Computed values

MnSbV (space group F4̄3m, #216) / r2SCAN meta-GGA / interband contribution to ε2 at 0.5 eV 13 / interband contribution to ε2 at 0.75 eV 14 / interband contribution to ε2 at 1 eV 11 / interband contribution to ε2 at 1.25 eV 11 / interband contribution to ε2 at 1.5 eV 12 / interband contribution to ε2 at 2 eV 14
ordered Sc₃AsSe₁.₅S₀.₅ (space group C2/m, #12) / r2SCAN meta-GGA / ε′(633 nm) 2.1 / dielectric loss factor ε″ at 633 nm wavelength 4.1
Ca₂Mg₉Sr (space group R3̄m, #166) / r2SCAN meta-GGA / strontium 4d density of states at the Fermi energy per eV per strontium atom 1.09 / calcium 3d density of states at the Fermi energy per eV per calcium atom 0.88
Ba₂Ga₃MgPd₄ (space group P4̄m2, #115) / r2SCAN meta-GGA / bulk elastic modulus 70 GPa